DFT results

| compound | space group | system | theory | remark | result | lab value |
|---|---|---|---|---|---|---|
| tetragonal Bi2O2Se (bismuth oxyselenide) | No. 139 | (101) surface plane, 3.7 Å thin film | r²SCAN+D4 | - | conduction band minimum below the vacuum level 3.3 eV | - |
| Al4P3As | R3m | (11-20) surface, 7.9 Å film | PBE+D3(BJ) | doubtful: it includes the strain energy of another functional's geometry | E_surf 1.1 J/m² | - |
| ZnTe (zinc telluride) | - | (110) surface plane, 13.1 Å thin film | HSE06@PBE | - | conduction band minimum below the vacuum level 3.4 eV | ZnTe (zincblende, F-43m): electron affinity = 3.53 eV |
| Cr2O2BrCl | - | sheet | PBE+U | - | total magnetic moment per atom 1.0 μB per atom | - |
| orthorhombic NbMo3S8 | No. 25 | substitutional In on the Mo site (site 1 of 3), sublattice concentration 1/6 | revTPSS | doubtful | D(E) averaged from about 0.4 eV below to about 0.4 eV above E_F 0.486 states/eV per atom | - |
| hcp Pb | P63/mmc | (0001) surface, 11.7 Å film | PET-OMat-S (machine-learned potential) | - | E_surf 0.2 J/m² | Pb (Fm-3m): mean surface energy = 0.56 J/m² (generally measured just below the melting point) |
| Hf3S2Se2Te2 | C2/m | - | rev-vdW-DF2 | - | D(E) averaged from about 0.2 eV below to about 0.2 eV above E_F 0.171 states/eV per atom | - |
| rhombohedral B2NP (11-20) surface | No. 160 | 8.7 Å thin film | GGA-PBE | - | nearest-neighbor distance averaged over all atoms 1.637 Å; slab thickness d between the centres of the outermost atoms 8.136 Å; minimum distance between any two atoms 1.485 Å | - |